First-principles data

monoclinic HfO$_2$ in P2$_1$/c, La substituting for Hf, net spin 3 μB at charge +2 and 2 μB at charge +1 by HISS (remark: the same atoms are lower as another defect; the host also self-traps holes; such values missed their lab check) => vertical photoionization energy (hole release from charge +2) 2.23 eV